DFT results

DFT-r2SCAN predicts that YRuF$_6$ (R$\bar{3}$, rhombohedral) has an electron effective mass of 20.00 m₀. r2SCAN + SOC predicts that wurtzite CdO has a r²SCAN bandgap including SOC of 0.15 eV. Experiment gives CdO (Fm-3m) an optical gap of 2.3 eV (undoped).